Computed values

formula; symmetry; case; theory; theoretical band gap [eV]
Au4AgMgCa; #119; -; HSE06; 0.0
Ag8Al; I4/mmm; (001) surface, 6.1 Å film; optB88-vdW; 0.0
ordered CdS0.75Te0.25; #8; -; r2SCAN; 0.8
(10-11) In2NbTa2Se6 surface; #155; 15.2 Å film; r2SCAN; 0.0
Ti2PBi; P63/mmc; (11-20) surface, 9.1 Å film; PBEsol; 0.0
HgK2Te2; #12; -; HISS; 2.6
MgHg2Te3; Cc; (010) surface, 6.9 Å film; MS-B86bl; 1.3
Hg3As2Cl2; #2; -; HSE06+D3; 1.4